| Formula | Space group | Case | Functional | Remark | Formation energy [eV] |
|---|---|---|---|---|---|
| cubic Sr2CoNbO6 | Fm-3m | Nb(Co)⁰, 40-atom cell, from the pure elements | r2SCAN+rVV10 | doubtful: the cells may be in different spin or electronic states, so their differences needn't come from the stated change | -3.1 |
| Sc3ZnAl3Ge2 | P31m | neutral Al interstitial, 27-atom cell, from the pure elements | PET-OMAD-S (machine-learned potential) | - | 3.6 |
| hexagonal Mg3Pt3Al2 | P6_3/mcm | Mg(Pt)⁰, 32-atom cell, from the pure elements | BEEF-vdW | - | 1.9 |
| Sr2RhCoSi2 | P-4m2 | neutral Co vacancy, 24-atom cell, from the pure elements | r²SCAN | - | 1.9 |
| orthorhombic LaAuS2 | Pbcm | V(La)⁰, 32-atom cell, from the pure elements | MACE-MPA-0 (machine-learned potential) | - | 6.3 |
| monoclinic KVS2O8 | C2/m | neutral interstitial vanadium, 36-atom cell, from the pure elements | r²SCAN | - | 0.5 |
| Ba2MgUO6 | Fm-3m | neutral H interstitial, 40-atom cell, from the pure elements | PET-OMat-S+D3(BJ) (machine-learned potential) | - | 0.3 |
| monoclinic Y2CrMnO6 | P2_1/c | V(Y)⁰, 40-atom cell, from the pure elements | r²SCAN | not the ground state | 8.5 |
| SrPtAl2Si | I4mm | neutral Pt-on-Al antisite, 25-atom cell, from the pure elements | HSE | doubtful: it includes the strain energy of another functional's geometry | -0.2 |
| orthorhombic Sc2InAlN4 | Cmmm | Al(In)⁰, 48-atom cell, from the pure elements | LAK | doubtful: it includes the strain energy of another functional's geometry | -2.3 |
| Pb2Cd2SnSe5 | C2/m | neutral H interstitial, 30-atom cell, from the pure elements | WC | doubtful: it includes the strain energy of another functional's geometry | 1.2 |
| tetragonal Ca2InGa3Al4 | P-4m2 | V(Ga)⁰ (4-fold site), 40-atom cell, from the pure elements | LDA | doubtful: it includes the strain energy of another functional's geometry | 0.8 |
| tetragonal Ru4Zn2GaGe | P4/mmm | V(Ga)⁰, 32-atom cell, from the pure elements | HSE | doubtful: it includes the strain energy of another functional's geometry | 4.8 |
| monoclinic MgZn7SSe7 | Cm | V(Zn)⁰ (site 4 of 5), 32-atom cell, from the pure elements | r²SCAN | - | 4.0 |
| tetragonal Y5Sc3 | P4mm | Y(i)⁰, 32-atom cell, Y-rich | r²SCAN | - | 1.3 |
| rhombohedral KNa2Ag3P2 | R-3m | Na(i)⁰, 32-atom cell, from the pure elements | PET-OMAD-S (machine-learned potential) | - | 0.7 |